PBEsol on rescaled r²SCAN geometries gives an extra C atom in amorphous Ta4N (in one cell, at the highest saddle of the easiest endless path, with nearby atoms Ta 2.01, Ta 2.02, Ta 2.11, Ta 2.20 Å away, without zero-point energy) (remark: not checked against measurements; a cell of the glass isn't fully settled; the settled glass's own saddles weren't calculated, which makes the barrier unsure; a most stable site has a host atom moved to another place, and a lower one may have been missed; for H in metallic glasses such barriers are mostly above the measured ones; a learned potential made the glass) an energy barrier to diffusion E_diff of 2.40 eV.